Computed values

Task: estimate the HSE06 hybrid DFT result for Ba2ZnReO6 [Fm-3m].
Answer: calculated smallest valence-to-conduction band separation at the same k-point 1.37 eV